ordered Sr0.5Ca0.5O [I4_1/amd, No. 141] (-3% axial strain in the [110] direction) was studied in DFT (LDA), where its theoretical minimum vertical band gap equals 3.242 eV.
Ca2Ba2SiGeSe8 [Pm, No. 6] was studied in DFT (PBEsol), where its theoretical minimum vertical band gap equals 1.647 eV.
ordered Sn0.125Ge0.125Si0.75 [P-42m, No. 111] was studied in HSE03, where its theoretical minimum vertical band gap equals 0.540 eV.
Zn2Mg2STe2Se [Pm, No. 6] (with the lattice vectors of Cd2Zn2STe2Se) was studied in hybrid DFT (HSE06), where its theoretical minimum vertical band gap equals 1.752 eV.
Within hybrid DFT (HSE06), GaCuC4N4 [P-43m, No. 215] (+1.5% axial strain in the [111] direction) is found to have a theoretical minimum vertical band gap of 4.775 eV.
Al4TiGeO10 [Amm2] was studied in DFT (r2SCAN), where its theoretical minimum vertical band gap equals 3.801 eV.
Within hybrid DFT (HSE06), HgCu2BrCl2I [P1, No. 1] is found to have a theoretical minimum vertical band gap of 1.779 eV.
Within HISS, SnB2TiO6 [R-3, No. 148] is found to have a theoretical minimum vertical band gap of 3.922 eV.
the lead tin bromide Pb2SnBr6 [R-3m, No. 166] (pressurized to 2 GPa) was studied in hybrid DFT (HSE06), where its theoretical minimum vertical band gap equals 2.813 eV.
the titanium platinum selenide Ti3PtSe8 [P-3m1, No. 164] (with the lattice vectors of Hf3PtSe8) was studied in HSE06+D3(BJ) (remark: doubtful: the gap is so narrow that the bands may be crossed or inverted), where its theoretical minimum vertical band gap equals 0.358 eV.
Within r²SCAN+SOC, ZrMo2O8 [C2/c] (+2% uniaxial strain along [100], other dimensions held) is found to have a theoretical minimum vertical band gap of 3.364 eV.
SnZn2GeP4 [I-4, No. 82] was studied in DFT (PBEsol), where its theoretical minimum vertical band gap equals 1.084 eV.